{"formula": "PbTiF6", "sg": "R-3m", "xc": "r²SCAN + spin-orbit coupling", "valence spin splitting [meV]": 0.00, "valence spin splitting coefficient α [eV Å]": 0.00, "conduction split off energy [eV]": 0.15, "conduction spin splitting [meV]": 0.00, "conduction spin splitting coefficient α [eV Å]": 0.00}